Simulation summary

At the r2SCAN level, an O atom (bonded to 3 In and 1 Zn; 3.23 Å from the defect) at interstitial H (charge -1; as H on metal; nearest metals Zn at 1.7 Å, Zn at 1.9 Å, In at 2.2 Å, Ga at 2.7 Å and Ga at 3.1 Å) in amorphous InGaZnO4 (cooled at 3 K/ps) (remark: not checked against measurements; a learned potential made the glass; usually not the lowest form at this charge; includes a lasting rearrangement of the glass; without the cell's charged background, about 0.2 eV higher per unit of positive charge; with the core hole its sign may differ) shows an initial-state O 1s binding-energy shift (relative to its element's mean in the defect-free film) of -0.17 eV and an initial-state O 1s binding-energy shift (relative to the same atom without the defect) of 0.21 eV.